First-principles data

oxidative attack of HOCl on the Ge–Si bond of the Ge(SiH3)(OH)2–SiH3 cluster model of SiGe in water, 1 M etchant, +3 explicit H2O, multi-step oxidation by PBE0-D3(BJ)/SMD//B3LYP-D4 (remark: this method missed its lab check; ωB97M-V's barriers for Ge and SiGe are far above those from measured etch rates) => largest free energy barrier at 25 °C measured from the reactants or any preceding minimum 57.0 kJ mol⁻¹, log10 of the Eyring rate constant per bond (s⁻¹) at 25 °C and 1 M etchant 2.8
second intermediate (Int2) for HF2⁻ attack on In(OH)2(H2O)-OIn(OH)2(H2O) (a cluster representing In2O3) leading to In–O bond rupture in water, 3 further explicit waters, etchant at 1 mol/L, a path on which the metal first binds the new group; at this point: with the bond whole and a new group other than water on the metal by ωB97M-V/SMD//B3LYP-D4 => Wiberg bond order between the central In and the leaving O 0.35, IAO partial charge of the central In 1.59 e, charge of the departing O atom in the intrinsic atomic orbital basis -0.91 e